DFT results

We ran PBEsol ΔSCF on r²SCAN geometries on C on S's site next to C on S's site in 2H-WS2 in P63/mmc (2H polytype, at the measured lattice, charge -2, atom: S with 3 W at 2.39 to 2.42 Å, 3.2 Å from the defect) (remark: such values missed their lab check, which had only other elements) and found that its core-level S 2p binding-energy shift (relative to the perfect crystal) is -0.97 eV.

When a S-on-Si substitution in 4H-silicon carbide (4H polytype, charge 0, on the Si site with 4 C at 1.88 to 1.89 Å, atom: S with 3 C at 1.80 to 1.81 Å, part of the defect) is calculated with PBEsol ΔSCF on r²SCAN geometries (remark: such values missed their lab check, which had only other elements), the core-level S 2p binding-energy shift (relative to S on C's site at charge +2) is -0.04 eV.

When a complex of a S-on-O substitution and a S-on-O substitution in α-quartz silicon dioxide (charge 0, atom: S with 2 Si at 2.07 to 2.09 Å, part of the defect) is calculated with HSE06 ΔSCF on r²SCAN geometries (remark: such values missed their lab check, which had only other elements), the core-level S 2p binding-energy shift (relative to S on O's site at charge 0) is -0.10 eV.

We ran r²SCAN ΔSCF on a complex of a vacant S site and a vacant S site in molybdenite (molybdenum disulphide) in P6₃/mmc (2H polytype, at the measured lattice, charge 0, atom: S with 3 Mo at 2.38 to 2.44 Å, 3.1 Å from the defect) (remark: such values missed their lab check, which had only other elements) and found that its core-level S 2p binding-energy shift (relative to the perfect crystal) is 0.07 eV, its initial-state part of the S 2p shift (relative to the perfect crystal) is 0.11 eV and its final-state (screening) part of the S 2p shift (relative to the perfect crystal) is -0.04 eV.

We ran PBEsol ΔSCF on r²SCAN geometries on S on O's site next to a vacancy of Zn in wurtzite ZnO in P63mc (charge 0, atom: S with 1 O at 1.76 Å and 2 Zn at 2.36 Å, part of the defect) (remark: such values missed their lab check, which had only other elements) and found that its core-level S 2p binding-energy shift (relative to S on O's site at charge 0) is 1.39 eV.

We ran PBEsol ΔSCF on r²SCAN geometries on a complex of a substitutional In dopant and a substitutional S dopant in silicon (Si) (charge +1, atom: S with 3 Si at 2.35 to 2.36 Å and 1 In at 2.73 Å, part of the defect) (remark: such values missed their lab check, which had only other elements; one k-point can split like atoms by about 0.3 eV; less sure, as charge may have moved towards the hole) and found that its core-level S 2p binding-energy shift (relative to S on Si's site at charge 0) is 0.73 eV.